Computed values

Task: estimate the DFT-r2SCAN result for AmAs3Zn3 (space group No. 194).
Answer: absolute local spin moment on Am including SOC 5.94 μ_B

Q: What does DFT-r2SCAN give for InSr5Zn4 (space group No. 123)?
A: The Sr 4d partial density of states at the Fermi level per eV per Sr atom is 0.73, the Zn 3d partial density of states at the Fermi level per eV per Zn atom is 0.005, the In 5s partial density of states at the Fermi level per eV per In atom is 0.049 and the In 5p partial density of states at the Fermi level per eV per In atom is 0.73.